Computed values

hexagonal SrCuGe [P6$_3$/mmc], (11$\bar{2}$0) biaxial strain, ε = +1.6% by DFT-r2SCAN -> frequency of the lowest Γ-point optical mode (negative values denote imaginary frequencies) 64.64 1/cm
Rb2SeBr4I2 [C2/m] by DFT-PBEsol (remark: without LO-TO splitting) -> highest phonon wavenumber at q = 0 (without LO–TO splitting) 213 1/cm
hexagonal SrZn$_5$ [P6/mmm] by vdW-DF2 -> electronic density of states near the Fermi level (within about 0.4 eV) 0.454 states/eV per atom
hexagonal Na$_3$Sr$_3$AsSb$_2$ [P$\bar{6}$2m] by PET-OMat-S (machine-learned potential) -> isotropic shear modulus μ (Hill approximation) 21.69 GPa, Young's modulus (Voigt–Reuss–Hill average) 52.46 GPa, C$_{11}$ 54.68 GPa, C$_{12}$ 14.52 GPa, C$_{13}$ 17.64 GPa, C$_{33}$ 62.67 GPa
trigonal Sc$_2$AlN$_3$ [P$\bar{3}$m1] by DFT (LDA) -> heat of formation -2.06 eV per atom
hexagonal TiN [P6$_3$/mmc], initially NiAs-type by RPA@r2SCAN -> heat of formation -1.53 eV per atom; vs observed: TiN (B1, Fm-3m): formation enthalpy = -337.9 kJ/mol (298.15 K)
fluorite-type PtAl$_2$, [001] axis strained uniaxially by -3.6% by DFT-r2SCAN (remark: without LO-TO splitting) -> highest phonon wavenumber at q = 0 (without LO–TO splitting) 334 1/cm
Ca2AuSn [P4/mmm] by DFT-PBEsol -> atomic volume 24.9 Å3/atom
Sr6ZrO8 [Fm-3m] by SOGGA (remark: doubtful: it includes the strain energy of another functional's geometry) -> heat of formation -2.93 eV per atom
orthorhombic NbWAu$_2$ [Pmmm] by DFT-PBEsol -> ν$_H$ 0.346, longitudinal sound speed in the polycrystalline material 4.461 km/s, transverse acoustic velocity v$_T$ in polycrystalline form 2.166 km/s, θ$_D$^el 285.1 K
rhombohedral Li$_2$CuRh$_3$S$_6$ [R$\bar{3}$] by PET-OMat-S (machine-learned potential) -> θ$_D$^el 301.9 K
cubic NbMo$_3$ [Fm$\bar{3}$m] by PET-OMat-S (machine-learned potential) -> frequency of the lowest Γ-point optical mode (negative values denote imaginary frequencies) 209.0 1/cm